With DFT-r2SCAN, we obtain for Cd2SeTe (001) covered by Pt a specific interface energy γ_i of 0.45 J/m^2.

With r²SCAN+rVV10, we obtain for Ir (111) on WO3 (001) (monoclinic tungsten trioxide type) an equilibrium interface separation d_eq of 2.00 Å.

Calculations on Ir (001) on Y2Si2O7 (110) (thortveitite type) with r²SCAN+rVV10 with HSE06 band edges yield an electron Schottky barrier of 2.93 eV.

Calculations on GaP (110) (F-43m) with a BeTe (110) (F-43m) overlayer with DFT-HSE06 yield a valence band lineup (film measured from the substrate) of 0.45 eV.